Computed values

Formula, Space group, System, Functional, Remark, ΔE_sub [eV]
Sr2RhPtN, P4/mmm, "P substituting for N, 1 in 6", r2SCAN meta-GGA, -, 1.2
rhombohedral NaCd4As3, R-3m, "Bi_Cd (4-fold site), 1 in 16", PET-OMAD-S (machine-learned potential), -, 0.8
γ-CuMoO4, -, "N_O (site 6 of 12), 1 in 24", r2SCAN meta-GGA, -, 4.2
Ca2AgGa3Ge4, C222, "Li substituting for Ga (4-fold site), 1 in 9", HSE06 hybrid DFT, -, -1.2
Tl2Cr2PbO8, R-3m, "Ge substituting for Cr, 1 in 4", MS-B86bl, doubtful: it includes the strain energy of another functional's geometry, 3.9
tetragonal ordered Hg0.5Zn0.5Se0.5Te0.5, P-4m2, "Ga_Zn (next to 4 Se), 1 in 8", DFT (PBEsol), -, 0.7
hexagonal Zr6IrSn2, P-62m, "Bi_Sn, 1 in 6", r2SCAN meta-GGA, -, 0.3
trigonal ZrNiCuAl, P-3m1, "Cd_Al (next to 6 Ni), 1 in 8", HSE06 hybrid DFT, -, 1.8
TaRuCu2, I4/mmm, "Mo substituting for Ru, 1 in 9", OFR2, doubtful: it includes the strain energy of another functional's geometry, 1.2
monoclinic HfSe3, P21/m, "B_Se (site 3 of 3), 1 in 24", SOGGA11, doubtful: it includes the strain energy of another functional's geometry, 2.6
orthorhombic Sr5Sn3, Fmmm, "As_Sn (8-fold site), 1 in 12", HSE06 hybrid DFT, doubtful: it includes the strain energy of another functional's geometry, -0.7
YScPt2, P21/m, "Ta substituting for Y, 1 in 8", HSE06 hybrid DFT, -, 1.7